rhombohedral BaTiO3 (R3m) by HISS+SOC => calculated largest eigenvalue gap in the neighborhood of the Fermi level 4.745 eV, calculated HOMO-LUMO energy gap ΔEHL 4.745 eV [experiment: BaTiO3 (tetragonal, P4mm): band gap = 3.3 eV]
Ti3In2 (R-3m, rhombohedral), (10-11) slab, 7.8 Å film by r2SCAN meta-GGA (remark: doubtful) => electron work function 4.19 eV
Pt5In (Cmmm, orthorhombic), (010) slab, 17.9 Å film by HSE06 hybrid DFT => density of states within about 0.2 eV of the Fermi energy 0.661 states/eV per atom
YSc4CuS8 (R3m), Br substituting for S (next to 1 Cu and 3 Sc), 1 in 16 by WC (remark: doubtful: it includes the strain energy of another functional's geometry) => substitution energy E_sub 0.17 eV
CdAlAsS (R3m, rhombohedral) by HSE06 hybrid DFT => calculated energy gap 2.10 eV
hexagonal WSi2 (P6_222, hexagonal), iridium-on-tungsten substitution (Ir_{W}), 1 in 9 by r2SCAN meta-GGA => a-axis lattice constant 4.589 Å, c-axis lattice parameter 6.611 Å, mean distance between the dopant and its 10 nearest neighbours 2.630 Å, ΔV_atom/V_atom 0.767 %
ordered Hg0.5Zn0.5S (Cm, monoclinic), (010) slab, 7.9 Å film by MACE-MPA-0 (machine-learned potential) => surface energy 0.24 J m⁻²
BaPbF6 (R-3m, rhombohedral), neutral hydrogen at an interstitial site (H_{i}), 24-atom cell by TASK => net spin magnetic moment per cell 1 μ_B, maximum local spin moment 0.363 μ_B
Si5C3Sn2 (Cm) by DFT (PBEsol) => cell volume per atom 16.0 Å³ per atom
La6In2C (Fm-3m, cubic), cadmium-on-indium substitution (Cd_{In}), 1 in 8 by r2SCAN+rVV10 => substitution energy E_sub 1.01 eV
Pd8CuAuIn6 (I4/mmm, tetragonal) by SevenNet-l3i5 (machine-learned potential) => highest Γ-point phonon frequency of the simulation cell 167.8 cm^-1, excess enthalpy over a mechanical mixture of P4/mmm Pd4CuIn3 and P4/mmm Pd4AuIn3 3.878 meV/atom
In3Sb2 (P-3m1, trigonal), (10-10) slab, 8.5 Å film by r2SCAN+SOC => surface energy 0.38 J m⁻²
PtAl4Si (P4/mmm), Bi substituting for Si, 1 in 4 by M11-L => density of states within about 0.4 eV of the Fermi energy 0.293 states/eV per atom
BeCd4Se5 (I-4, tetragonal) by r2SCAN meta-GGA => heat of formation -0.77 eV atom⁻¹
TaW4 (I4/m), neutral W vacancy, 25-atom cell, Ta-rich by r2SCAN+SOC (remark: doubtful: it includes the strain energy of another functional's geometry) => energy of formation 4.20 eV
YbAl2Si2 (P-3m1, trigonal) by mBEEF => density of states within about 0.4 eV of the Fermi energy 0.110 states/eV per atom
Ag2CO3 (P-6, hexagonal), indium-on-carbon substitution (In_{C}) (site 3 of 3), 1 in 6 by r2SCAN+D3(BJ) => net spin magnetic moment per cell 1 μ_B, maximum local spin moment 0.074 μ_B
MoRuCoAl9 (R3, rhombohedral), nickel-on-cobalt substitution (Ni_{Co}), 1 in 4 by r2SCAN meta-GGA (remark: doubtful: the cells may differ in a second way, such as a distortion that only some of them made, so their differences needn't come from the stated change) => ΔV_atom/V_atom 0.340 %
Ni3Sb (Pm-3n, cubic), neutral antimony vacancy (V_{Sb}), 32-atom cell by r2SCAN meta-GGA => mean radial shift ⟨Δr⟩ of the defect's first neighbours (negative if inward) -0.217 Å, largest displacement magnitude among host-lattice atoms 0.229 Å
Cu10Zn8InSn (I4/mmm, tetragonal) by MACE-MPA-0 (machine-learned potential) => highest Γ-point phonon frequency of the simulation cell 201.0 cm^-1
MnFe11Pt2Pd2 (Amm2, orthorhombic) by DFT (PBEsol) => density of states within about 0.4 eV of the Fermi energy 1.193 states/eV per atom, DOS spin polarization near EF -28.16 %, maximum local spin moment 3.226 μ_B
Sr2Au (I4/mcm, tetragonal), lithium-on-gold substitution (Li_{Au}), 1 in 8 by DFT (PBEsol) => density of states within about 0.4 eV of the Fermi energy 0.811 states/eV per atom
In3AsSSe2 (Pmn21) by DFT (PBEsol) => Hill-averaged shear modulus GH 12.54 GPa, Young's modulus (Voigt–Reuss–Hill average) 32.17 GPa, ν (Hill average) 0.283, polycrystalline longitudinal sound velocity 2.850 km s⁻¹, transverse sound velocity vt of the polycrystalline aggregate 1.567 km s⁻¹, Debye temperature from elastic constants 170.6 K
InGaO2 (R-3m) by HISS => cell volume per atom 12.3 Å³ per atom